Simulation summary

According to DFT (LDA), perovskite SrZrO₃ containing 1 Sr vacancy and 2 interstitial H per 8 formula units (lowest arrangement found, stress-free, space group Pm, pseudocubic axes a ≤ b ≤ c) (remark: not checked against measurements; includes local shifts around the defects) has an average Zr polar off-centering along a of 0.057 angstrom, a b component of the average Zr polar displacement of 0.000 angstrom and an average polar displacement of Zr along c of 0.017 angstrom.

At the DFT (LDA) level, a (110) SrZrO₃/BaZrO₃ perovskite SL (1 and 1 cation planes in turn, stress-free, space group P42mc, pseudocubic axes a ≤ b) (remark: not checked against measurements; functionals disagree on whether it's polar) shows an average Zr polar off-centering along a of 0.000 angstrom, a b component of the average Zr polar displacement of 0.000 angstrom and an average polar displacement of Zr along c of 0.024 angstrom.

At the DFT (LDA) level, perovskite BaZrO3 with 2 La for Ba and 1 Ba vacancy in 8 formula units (lowest arrangement found, stress-free, space group Pm, pseudocubic axes a ≤ b ≤ c) (remark: not checked against measurements; includes local shifts around the defects) shows an average Zr polar off-centering along a of 0.024 angstrom, a b component of the average Zr polar displacement of 0.000 angstrom and an average polar displacement of Zr along c of 0.026 angstrom.

At the DFT (LDA) level, bismuth- and potassium-codoped perovskite BaZrO₃, 1 Bi and 1 K for Ba per 8 formula units (lowest arrangement found, stress-free, space group Pm, pseudocubic axes a ≤ b ≤ c) (remark: not checked against measurements; includes local shifts around the defects) shows an average Zr polar off-centering along a of 0.000 angstrom, a b component of the average Zr polar displacement of 0.042 angstrom and an average polar displacement of Zr along c of 0.063 angstrom.